We ran r²SCAN+rVV10//rev-vdW-DF2 on the reaction Cu(C2H5)* + H* → Cu* + C2H6* on Al-terminated θ-CuAl2(001) (remark: the same calculation in rev-vdW-DF2 missed its lab check; a lower minimum lies just before the saddle) and found that its reaction barrier referenced to the separately adsorbed reactants is 0.53 eV.

We ran r2SCAN on an isolated 1.98 nm thick (111) slab of orthorhombic TiSi2 (titanium disilicide) [Fddd, orthorhombic] (a shortest and c longest, 32-atomic-layer slab, Si termination on both sides, each cut 0.28 Å above the next Si plane, 300 K, current ∥ [1-10], atomic-sphere projection) (remark: partly reconstructed from the ideal cut) and found that its fraction of the ballistic conductance carried by layer 7 from the top (Si) is 0.7 %, its fraction of the ballistic conductance carried by layer 8 from the top (Si) is 0.8 %, its fraction of the ballistic conductance carried by layer 9 from the top (Si) is 0.8 %, its fraction of the ballistic conductance carried by layer 10 from the top (Ti) is 7.0 %, its fraction of the ballistic conductance carried by layer 11 from the top (Ti) is 6.5 % and its fraction of the ballistic conductance carried by layer 12 from the top (Si) is 0.7 %.

We ran r²SCAN+rVV10 on an unsupported 5-cation-layer HfO2 (101) slab cleaved from the tetragonal P42/nmc phase (clean surfaces, relaxed under symmetry constraints at biaxial strain ε = +3%, indices of the 3.6 × 3.6 × 5.2 Å bulk cell) (remark: not checked against measurements; keeps its phase only while its symmetry is held) and found that its E_surf (mean of both faces, relative to the equally strained crystal) is 1.78 J/m², its energy difference ΔE relative to the undeformed monoclinic (P21/c) bulk crystal is 695.9 meV per cation, its relative energy (vs. this slab's lowest-energy structure found) is 59 meV per cation and its magnitude of the vacuum-level offset between the two faces is 0.00 eV.

We ran B2GP-PLYP-D3(BJ)//ωB97X-D3(BJ) on the gas-phase dissociative ionization e⁻ + MgCpBr → MgBr⁺ + Cp + 2 e⁻ (remark: not checked against measurements) and found that its thermochemical threshold E_th(0 K) is 11.22 eV.